Simulation summary

Compound, Symmetry, System, Method, Remark, Result, observed
titanium tungsten silicide (Ti2WSi6), C222, "(0 0 1) facet, film thickness 6.5 Å", r2SCAN, -, work function 3.72 eV, -
cubic SrF2, Fm-3m, "(110) surface, 10.2 Å film", r2SCAN, -, ionisation energy 6.79 eV, "SrF2 (Fm-3m): ionisation energy = 10.96 eV (printed as work function, Fermi energy plus half the gap)"
indium gallium selenide (In5GaSe6), -, two-dimensional crystal, PBE, doubtful, ionisation energy 5.94 eV, -
Al2InYSc2N6, P1, -, r2SCAN, -, hole effective mass (harmonic mean over directions) 1.974 m_0; ΔE_mix vs. Cc ScInAlN3 and Cc ScYAlN3 5.196 meV per atom, -
MgHgZnS3, P3m1, "(11-20) surface, 7.9 Å film", PBEsol, -, calculated bandgap energy 1.85 eV, -
strontium silicide (SrSi2), P4_332, "(0 0 1) facet, film thickness 4.9 Å", PBE+D3(BJ), doubtful: it includes the strain energy of another functional's geometry, surface formation energy 1.10 J/m², -
magnesium nickel fluoride (MgNiF4), Cmmm, "V_Mg⁰, cell size N_atoms = 24", PBE, "doubtful: the moment doesn't fit the electron count, so bands are partly filled on this k-mesh", M_tot per cell 6.233 μB; largest atomic spin magnetic moment 1.673 μB, -
β-HgCu2I4(1 0 1) surface, I-42m, film thickness 11.1 Å, PBE, -, surface formation energy 0.06 J/m², -
Ga3P2As(11-20) surface, P3m1, film thickness 3.9 Å, PBEsol+D3, doubtful: it includes the strain energy of another functional's geometry, surface formation energy 0.80 J/m², -
zeta′-SnAu5, -, "V_Au⁰ (next to 9 Au and 3 Sn), 24-atom cell, Au-rich growth conditions", PET-MAD-S 1.6 (machine-learned potential), -, E_f 0.20 eV, -
WMoAl10, P312, "neutral Mo-on-Al antisite (site 2 of 5), 36-atom cell, from the pure elements", PET-OMat-S (machine-learned potential), -, E_f 0.69 eV, -
Cu2Al3, R-3m, "(10-11) surface, 7.3 Å film", SevenNet-0 (machine-learned potential), -, surface formation energy 0.98 J/m², -
KAgO2, Cmcm, "Sr substituting for K, 25% Sr", RPBE, -, M_tot per cell 0.903 μB; largest atomic spin magnetic moment 0.165 μB, -
ZrSnS4, P2/m, "sheet, 1 layer", HSE03, -, calculated bandgap energy 0.88 eV, -
ordered Mg0.5Zn0.5S0.5Se0.5, P3m1, "V_Mg⁰ (next to 1 S and 3 Se), 48-atom cell, chemical potentials of the pure elements", AM05, doubtful: it includes the strain energy of another functional's geometry, E_f 4.79 eV, -
beryllium zinc fluoride (BeZn2F6), C222, -, r2SCAN, -, mass density 2.528 g/cm3; mean nearest-neighbor separation 1.702 Å; cell parameter a 5.800 Å; b-axis lattice constant 9.324 Å; c-axis length 6.165 Å; mean bond length at the Be site for 4-fold coordination 1.548 Å, -
aluminum nitride (AlN), Fm-3m, "C_N, x_C = 12.5%", PBEsol, doubtful, M_tot per cell 0.160 μB; largest atomic spin magnetic moment 0.057 μB, -
Pd-Pb compound PdPb2, I4/mcm, -, r2SCAN, -, DOS within ~0.2 eV of EF 0.464 states/eV per atom, -
monoclinic AlGaO3(0 0 1) surface, -, film thickness 16.7 Å, MACE-MPA-0 (machine-learned potential), -, surface formation energy 1.05 J/m², -
ScGe2SbTe5, P3m1, "H_i⁰, 36-atom cell, chemical potentials of the pure elements", SevenNet-l3i5 (machine-learned potential), doubtful: it includes the strain energy of another functional's geometry, E_f 0.78 eV, -
Al2B2N3P, Cm, "(010) surface, 5.4 Å film", r2SCAN, -, ionisation energy 5.06 eV, -
Al2GeSiO7, Cm, "(010) surface, 3.9 Å film", LDA, doubtful: the cell's symmetry or starting geometry may have kept it from a lower structure, conduction band minimum below the vacuum level 4.83 eV, -
Mo-Pt-Al compound Mo6PtAl, Pm-3, "Pt_Al⁰, 32-atom cell, chemical potentials of the pure elements", SevenNet-0 (machine-learned potential), -, E_f 0.34 eV, -
NbSiC2, P63mc, -, SCAN, -, DOS within ~0.4 eV of EF 0.378 states/eV per atom, -